DFT results

hybrid DFT (HSE06) gives an O vacancy with added H and F near the interface of amorphous HfO2 on amorphous SiO2 (0.3 Å into the amorphous HfO2 from interface 1) (remark: one site in one model; this method missed its lab check) an A_iso(177Hf) of the atom with the highest spin population, q = -1 of 69.0 MHz.